- amorphous InGaZnO₄ (a-InGaZnO₄), Zn atom (neighbours O at 1.97, 2.00 and 2.01 Å; H at 1.72 Å; nearest metal Zn at 2.77 Å; 1.72 Å from the defect) at interstitial H (charge -1; as H on metal; nearest metals Zn at 1.7 Å, Zn at 1.8 Å, Ga at 3.0 Å, Ga at 3.0 Å and Zn at 3.2 Å): HSE06 on r²SCAN geometries (remark: such values missed their lab check; a learned potential made the glass; usually not the lowest form at this charge) quadrupole coupling C_Q of ⁶⁷Zn 32.0 MHz, field-gradient asymmetry η 0.36